Simulation summary

With r2SCAN meta-GGA, we obtain for PdScY (101̄0) (P6̄2m, No. 189) (film 12.2 angstroms in thickness) a WF of 2.81 eV.

With r2SCAN meta-GGA, we obtain for Ga₄AgIn₃S₈ (P4/m, No. 83) a V/N of 22.6 Å^3/atom.